First-principles data

crystal; symmetry; system; method; remark; result
Mg4Mn4Si3Ge; #107; +1% [110] uniaxial strain; HISS; not the ground state; magnetic moment per atom 1.44 μB/atom
Ta-Pd-Rh-Al compound TaPdRhAl; #139; -; PBEsol; -; bulk elastic modulus 221 GPa
hafnium selenide HfSe3; #11; -0.75% [010] uniaxial strain; rVV10; -; lowest zone-center optical phonon frequency (negative if imaginary) 43.53 1/cm
calcium vanadium oxide Ca3VO4; #65; -; r2SCAN; "not the ground state; doubtful"; hole effective mass mh* harmonically averaged over directions 7.108 m_0
Mg2CdZnO4; Cm; +1% biaxial strain in the (001) plane, other dimensions held; MACE-MPA-0+D3(BJ) (machine-learned potential); -; "strain energy Es 1.876 meV/atom; average of the two in-plane principal stresses (tension taken as positive) 2.254 GPa"
RbAg3TeSe; #156; -; PBEsol; -; θD^el 128.0 K
SnSiSSe3; P3m1; -; HSE06+D3(BJ); -; calculated bandgap energy 1.06 eV
Cd2GeSiN4; I-4; -; r2SCAN; -; "density 6.396 g cm⁻³; mean nearest-neighbour distance 1.894 Å; length of lattice vector a 4.861 Å; lattice constant c 8.387 Å; ⟨d⟩ from the Cd site to its 4 NNs 2.271 Å"
TaMo7; I4/mmm; -; EAM (force field); -; average volume per atom 15.9 A^3/atom
magnesium aluminum selenide MgAl2Se4; #121; -; r²SCAN+D3(BJ); -; calculated direct gap Eg,dir 2.787 eV
Ca-Ni-Au compound CaNiAu; #74; -; PET-OMat-S (machine-learned potential); -; bulk elastic modulus 88 GPa
vacancy-ordered double perovskite Cs2ZrBr6; #225; -; LDA; -; average volume per atom 32.0 A^3/atom
Ba2Al7Sn; P-4m2; -; r²SCAN+SOC; -; average volume per atom 24.6 A^3/atom
Zn-Y-Sn compound ZnYSn2; #123; -; r2SCAN; -; calculated bandgap energy 0.00 eV
Ba2SrS3; P-3m1; -; MACE-MPA-0 (machine-learned potential); -; lowest zone-center optical phonon frequency (negative if imaginary) 63.63 1/cm
Al4PAs3; #160; pressure: 2 GPa; LC-ωPBE; -; calculated bandgap energy 6.89 eV
Mg2BN2Br; #15; -; PBEsol; -; calculated bandgap energy 3.27 eV
copper indium aluminum sulfide Cu2InAlS4; #121; -; HSE06; -; average volume per atom 20.0 A^3/atom
Nb2PtAl3; Cmmm; +2% biaxial strain in the (001) plane, other dimensions held; PET-OMAD-S (machine-learned potential); -; "strain energy Es 12.91 meV/atom; average of the two in-plane principal stresses (tension taken as positive) 6.466 GPa"
barium tin oxide Ba2Sn3O8; #12; +1.5% equibiaxial strain in (001), other strain components zero; HSE06; -; "calculated direct gap Eg,dir 4.253 eV; strain energy Es 4.878 meV/atom; average of the two in-plane principal stresses (tension taken as positive) 3.124 GPa"
In2Al2P3As; #160; -1% [0001] uniaxial strain; GFN1-xTB (tight binding); -; average volume per atom 23.6 A^3/atom
InGa5As5Sb; #156; -; HSE06; -; formation enthalpy -0.37 eV atom⁻¹
L12 TaAl3; -; -; EAM (force field); -; lowest zone-center optical phonon frequency (negative if imaginary) 144.4 1/cm
GaNbO4; C2/m; -1.5% biaxial strain in the (001) plane; PBEsol; -; calculated direct gap Eg,dir 3.921 eV
tungsten molybdenum vanadium carbide WMoVC3; #174; -; HSE06; -; average volume per atom 9.8 A^3/atom
H3F2; #1; -; r²SCAN+D3(BJ); -; calculated direct gap Eg,dir 9.406 eV
Y-Pd-Ag compound Y2PdAg; #123; (110) in-plane biaxial strain of +2%; optPBE-vdW; -; lowest zone-center optical phonon frequency (negative if imaginary) 67.22 1/cm
cesium indium bromide CsInBr2; #166; +2.25% equibiaxial strain in (0001), other strain components zero; LAK; -; calculated bandgap energy 3.00 eV
gallium carbide Ga2C; #164; -; LDA; -; "density of states N(E) averaged over approximately EF ± 0.2 eV 0.189 states/eV per atom; mean Fermi velocity ⟨vF⟩ 9.016 10⁵ m/s"
yttrium titanium aluminum carbide Y2TiAlC; #123; -; HSE06; doubtful: it includes the strain energy of another functional's geometry; formation enthalpy -0.49 eV atom⁻¹
Al3PAs2; #119; (001) in-plane biaxial strain of -1%; HSE06; -; calculated bandgap energy 2.06 eV
Ga4Al3NAs6; #160; -; HSE06; -; average volume per atom 21.1 A^3/atom